## LiCaAs (Pnma), temperature: 300, mass of: Li, mass: 24.0
Boltzmann equation in the hybrid HSE06, with Li's mass set to 24 results
proportion of lattice thermal conductivity due to interband phonon tunnelling at 300 K (Boltzmann transport, HSE06, modified mass for one element): 7.00 %
HSE06-BTE ratio of four-phonon to total scattering for heat-conducting modes at T = 300 K, with the mass of one atomic species altered: 10.0 %
κL-weighted median phonon MFP at 300 K (HSE06 BTE, one element's atomic mass modified): 11.8 nm
a-axis lattice thermal conductivity at 300 K (BTE, HSE06, atomic mass of one element modified): 3.40 W m-1 K-1
κL along b at 300 K (BTE, HSE06, one element's mass modified): 4.47 W m-1 K-1
c-axis lattice thermal conductivity κl at T = 300 K from Boltzmann transport with the HSE06 hybrid functional and a modified mass for one element: 3.20 W m-1 K-1

## YMoN3 (C2/c), temperature: 300, mass of: N, mass: 28.0
Boltzmann equation in the hybrid HSE06, with N's mass set to 28 results
proportion of lattice thermal conductivity due to interband phonon tunnelling at 300 K (Boltzmann transport, HSE06, modified mass for one element): 7.14 %
HSE06-BTE ratio of four-phonon to total scattering for heat-conducting modes at T = 300 K, with the mass of one atomic species altered: 4.9 %
κL-weighted median phonon MFP at 300 K (HSE06 BTE, one element's atomic mass modified): 32.2 nm
a-axis lattice thermal conductivity at 300 K (BTE, HSE06, atomic mass of one element modified): 5.22 W m-1 K-1
κL along b at 300 K (BTE, HSE06, one element's mass modified): 4.42 W m-1 K-1
c-axis lattice thermal conductivity κl at T = 300 K from Boltzmann transport with the HSE06 hybrid functional and a modified mass for one element: 8.39 W m-1 K-1

## ordered Mg0.5Cd0.5GeP2 (I-4), temperature: 300, grain: 20, mass of: Cd, mass: 24.3
Boltzmann equation in the hybrid HSE06, with Cd's mass set to 24.3 results
proportion of lattice thermal conductivity due to interband phonon tunnelling at 300 K (Boltzmann transport, HSE06, modified mass for one element): 0.56 %
HSE06-BTE ratio of four-phonon to total scattering for heat-conducting modes at T = 300 K, with the mass of one atomic species altered: 7.3 %
κL-weighted median phonon MFP at 300 K (HSE06 BTE, one element's atomic mass modified): 244.8 nm
a-axis lattice thermal conductivity at 300 K (BTE, HSE06, atomic mass of one element modified): 23.12 W m-1 K-1
κL along b at 300 K (BTE, HSE06, one element's mass modified): 23.12 W m-1 K-1
c-axis lattice thermal conductivity κl at T = 300 K from Boltzmann transport with the HSE06 hybrid functional and a modified mass for one element: 26.53 W m-1 K-1

## CaSi2O5 (Pbam), temperature: 300, mass of: Si, mass: 72.6
Boltzmann equation in the hybrid HSE06, with Si's mass set to 72.6 results
proportion of lattice thermal conductivity due to interband phonon tunnelling at 300 K (Boltzmann transport, HSE06, modified mass for one element): 4.86 %
HSE06-BTE ratio of four-phonon to total scattering for heat-conducting modes at T = 300 K, with the mass of one atomic species altered: 2.3 %
κL-weighted median phonon MFP at 300 K (HSE06 BTE, one element's atomic mass modified): 71.5 nm
a-axis lattice thermal conductivity at 300 K (BTE, HSE06, atomic mass of one element modified): 10.00 W m-1 K-1
κL along b at 300 K (BTE, HSE06, one element's mass modified): 16.74 W m-1 K-1
c-axis lattice thermal conductivity κl at T = 300 K from Boltzmann transport with the HSE06 hybrid functional and a modified mass for one element: 12.66 W m-1 K-1

## beta-lithium gallate, temperature: 300, mass of: Li, mass: 23.0
Boltzmann equation in the hybrid HSE06, with Li's mass set to 23 results
proportion of lattice thermal conductivity due to interband phonon tunnelling at 300 K (Boltzmann transport, HSE06, modified mass for one element): 2.31 %
HSE06-BTE ratio of four-phonon to total scattering for heat-conducting modes at T = 300 K, with the mass of one atomic species altered: 4.7 %
κL-weighted median phonon MFP at 300 K (HSE06 BTE, one element's atomic mass modified): 66.4 nm
a-axis lattice thermal conductivity at 300 K (BTE, HSE06, atomic mass of one element modified): 14.50 W m-1 K-1
κL along b at 300 K (BTE, HSE06, one element's mass modified): 13.21 W m-1 K-1
c-axis lattice thermal conductivity κl at T = 300 K from Boltzmann transport with the HSE06 hybrid functional and a modified mass for one element: 15.70 W m-1 K-1

## BeTe (F-43m), temperature: 300, mass of: Be, mass: 24.3
Boltzmann equation in the hybrid HSE06, with Be's mass set to 24.3 results
proportion of lattice thermal conductivity due to interband phonon tunnelling at 300 K (Boltzmann transport, HSE06, modified mass for one element): 0.00 %
HSE06-BTE ratio of four-phonon to total scattering for heat-conducting modes at T = 300 K, with the mass of one atomic species altered: 19.0 %
κL-weighted median phonon MFP at 300 K (HSE06 BTE, one element's atomic mass modified): 225.3 nm
a-axis lattice thermal conductivity at 300 K (BTE, HSE06, atomic mass of one element modified): 86.46 W m-1 K-1
κL along b at 300 K (BTE, HSE06, one element's mass modified): 86.46 W m-1 K-1
c-axis lattice thermal conductivity κl at T = 300 K from Boltzmann transport with the HSE06 hybrid functional and a modified mass for one element: 86.46 W m-1 K-1

## ordered Mg0.5Zn0.5Se0.5S0.5 (P3m1), temperature: 300, mass of: Mg, mass: 112.3
Boltzmann equation in the hybrid HSE06, with Mg's mass set to 112.3 results
proportion of lattice thermal conductivity due to interband phonon tunnelling at 300 K (Boltzmann transport, HSE06, modified mass for one element): 0.00 %
HSE06-BTE ratio of four-phonon to total scattering for heat-conducting modes at T = 300 K, with the mass of one atomic species altered: 15.0 %
κL-weighted median phonon MFP at 300 K (HSE06 BTE, one element's atomic mass modified): 190.4 nm
a-axis lattice thermal conductivity at 300 K (BTE, HSE06, atomic mass of one element modified): 17.20 W m-1 K-1
κL along b at 300 K (BTE, HSE06, one element's mass modified): 17.20 W m-1 K-1
c-axis lattice thermal conductivity κl at T = 300 K from Boltzmann transport with the HSE06 hybrid functional and a modified mass for one element: 14.08 W m-1 K-1

## wurtzite-derived orthorhombic zinc tin nitride (Pna21), temperature: 300, mass of: N, mass: 28.0
Boltzmann equation in the hybrid HSE06, with N's mass set to 28 results
proportion of lattice thermal conductivity due to interband phonon tunnelling at 300 K (Boltzmann transport, HSE06, modified mass for one element): 0.76 %
HSE06-BTE ratio of four-phonon to total scattering for heat-conducting modes at T = 300 K, with the mass of one atomic species altered: 5.0 %
κL-weighted median phonon MFP at 300 K (HSE06 BTE, one element's atomic mass modified): 399.0 nm
a-axis lattice thermal conductivity at 300 K (BTE, HSE06, atomic mass of one element modified): 37.68 W m-1 K-1
κL along b at 300 K (BTE, HSE06, one element's mass modified): 36.04 W m-1 K-1
c-axis lattice thermal conductivity κl at T = 300 K from Boltzmann transport with the HSE06 hybrid functional and a modified mass for one element: 37.81 W m-1 K-1

## CuGa3As2Te2 (P-4m2), temperature: 300, mass of: Te, mass: 74.9
Boltzmann equation in the hybrid HSE06, with Te's mass set to 74.9 results
proportion of lattice thermal conductivity due to interband phonon tunnelling at 300 K (Boltzmann transport, HSE06, modified mass for one element): 0.81 %
HSE06-BTE ratio of four-phonon to total scattering for heat-conducting modes at T = 300 K, with the mass of one atomic species altered: 10.8 %
κL-weighted median phonon MFP at 300 K (HSE06 BTE, one element's atomic mass modified): 143.5 nm
a-axis lattice thermal conductivity at 300 K (BTE, HSE06, atomic mass of one element modified): 14.17 W m-1 K-1
κL along b at 300 K (BTE, HSE06, one element's mass modified): 14.17 W m-1 K-1
c-axis lattice thermal conductivity κl at T = 300 K from Boltzmann transport with the HSE06 hybrid functional and a modified mass for one element: 9.13 W m-1 K-1

## GaAlO3 (R-3), temperature: 300, mass of: Ga, mass: 50.9
Boltzmann equation in the hybrid HSE06, with Ga's mass set to 50.9 results
proportion of lattice thermal conductivity due to interband phonon tunnelling at 300 K (Boltzmann transport, HSE06, modified mass for one element): 2.73 %
HSE06-BTE ratio of four-phonon to total scattering for heat-conducting modes at T = 300 K, with the mass of one atomic species altered: 3.7 %
κL-weighted median phonon MFP at 300 K (HSE06 BTE, one element's atomic mass modified): 50.5 nm
a-axis lattice thermal conductivity at 300 K (BTE, HSE06, atomic mass of one element modified): 17.03 W m-1 K-1
κL along b at 300 K (BTE, HSE06, one element's mass modified): 17.03 W m-1 K-1
c-axis lattice thermal conductivity κl at T = 300 K from Boltzmann transport with the HSE06 hybrid functional and a modified mass for one element: 19.32 W m-1 K-1

## Mg2InAsN4 (Pmn21), temperature: 300, mass of: As, mass: 121.8
Boltzmann equation in the hybrid HSE06, with As's mass set to 121.8 results
proportion of lattice thermal conductivity due to interband phonon tunnelling at 300 K (Boltzmann transport, HSE06, modified mass for one element): 0.32 %
HSE06-BTE ratio of four-phonon to total scattering for heat-conducting modes at T = 300 K, with the mass of one atomic species altered: 2.4 %
κL-weighted median phonon MFP at 300 K (HSE06 BTE, one element's atomic mass modified): 345.0 nm
a-axis lattice thermal conductivity at 300 K (BTE, HSE06, atomic mass of one element modified): 47.89 W m-1 K-1
κL along b at 300 K (BTE, HSE06, one element's mass modified): 31.71 W m-1 K-1
c-axis lattice thermal conductivity κl at T = 300 K from Boltzmann transport with the HSE06 hybrid functional and a modified mass for one element: 44.51 W m-1 K-1

## NaGe2N3 (Cmc21), temperature: 300, mass of: Na, mass: 6.9
Boltzmann equation in the hybrid HSE06, with Na's mass set to 6.9 results
proportion of lattice thermal conductivity due to interband phonon tunnelling at 300 K (Boltzmann transport, HSE06, modified mass for one element): 0.52 %
HSE06-BTE ratio of four-phonon to total scattering for heat-conducting modes at T = 300 K, with the mass of one atomic species altered: 4.1 %
κL-weighted median phonon MFP at 300 K (HSE06 BTE, one element's atomic mass modified): 186.7 nm
a-axis lattice thermal conductivity at 300 K (BTE, HSE06, atomic mass of one element modified): 35.40 W m-1 K-1
κL along b at 300 K (BTE, HSE06, one element's mass modified): 43.81 W m-1 K-1
c-axis lattice thermal conductivity κl at T = 300 K from Boltzmann transport with the HSE06 hybrid functional and a modified mass for one element: 44.41 W m-1 K-1

## BeSiP2 (I-42d), temperature: 300, mass of: Be, mass: 28.0
Boltzmann equation in the hybrid HSE06, with Be's mass set to 28 results
proportion of lattice thermal conductivity due to interband phonon tunnelling at 300 K (Boltzmann transport, HSE06, modified mass for one element): 0.53 %
HSE06-BTE ratio of four-phonon to total scattering for heat-conducting modes at T = 300 K, with the mass of one atomic species altered: 5.3 %
κL-weighted median phonon MFP at 300 K (HSE06 BTE, one element's atomic mass modified): 223.4 nm
a-axis lattice thermal conductivity at 300 K (BTE, HSE06, atomic mass of one element modified): 93.59 W m-1 K-1
κL along b at 300 K (BTE, HSE06, one element's mass modified): 93.59 W m-1 K-1
c-axis lattice thermal conductivity κl at T = 300 K from Boltzmann transport with the HSE06 hybrid functional and a modified mass for one element: 95.40 W m-1 K-1

## CuGaSeS (I212121), temperature: 300, mass of: Se, mass: 32.1
Boltzmann equation in the hybrid HSE06, with Se's mass set to 32.1 results
proportion of lattice thermal conductivity due to interband phonon tunnelling at 300 K (Boltzmann transport, HSE06, modified mass for one element): 1.72 %
HSE06-BTE ratio of four-phonon to total scattering for heat-conducting modes at T = 300 K, with the mass of one atomic species altered: 14.8 %
κL-weighted median phonon MFP at 300 K (HSE06 BTE, one element's atomic mass modified): 179.1 nm
a-axis lattice thermal conductivity at 300 K (BTE, HSE06, atomic mass of one element modified): 7.98 W m-1 K-1
κL along b at 300 K (BTE, HSE06, one element's mass modified): 8.18 W m-1 K-1
c-axis lattice thermal conductivity κl at T = 300 K from Boltzmann transport with the HSE06 hybrid functional and a modified mass for one element: 8.80 W m-1 K-1

## MgSnP2 (I-42d), temperature: 300, mass of: Mg, mass: 118.7
Boltzmann equation in the hybrid HSE06, with Mg's mass set to 118.7 results
proportion of lattice thermal conductivity due to interband phonon tunnelling at 300 K (Boltzmann transport, HSE06, modified mass for one element): 0.39 %
HSE06-BTE ratio of four-phonon to total scattering for heat-conducting modes at T = 300 K, with the mass of one atomic species altered: 11.4 %
κL-weighted median phonon MFP at 300 K (HSE06 BTE, one element's atomic mass modified): 437.1 nm
a-axis lattice thermal conductivity at 300 K (BTE, HSE06, atomic mass of one element modified): 24.23 W m-1 K-1
κL along b at 300 K (BTE, HSE06, one element's mass modified): 24.23 W m-1 K-1
c-axis lattice thermal conductivity κl at T = 300 K from Boltzmann transport with the HSE06 hybrid functional and a modified mass for one element: 26.70 W m-1 K-1

## BaPo (barium polonide) (Fm-3m), temperature: 300, mass of: Ba, mass: 60.0
Boltzmann equation in the hybrid HSE06, with Ba's mass set to 60 results
proportion of lattice thermal conductivity due to interband phonon tunnelling at 300 K (Boltzmann transport, HSE06, modified mass for one element): 0.99 %
HSE06-BTE ratio of four-phonon to total scattering for heat-conducting modes at T = 300 K, with the mass of one atomic species altered: 11.6 %
κL-weighted median phonon MFP at 300 K (HSE06 BTE, one element's atomic mass modified): 55.9 nm
a-axis lattice thermal conductivity at 300 K (BTE, HSE06, atomic mass of one element modified): 4.14 W m-1 K-1
κL along b at 300 K (BTE, HSE06, one element's mass modified): 4.14 W m-1 K-1
c-axis lattice thermal conductivity κl at T = 300 K from Boltzmann transport with the HSE06 hybrid functional and a modified mass for one element: 4.14 W m-1 K-1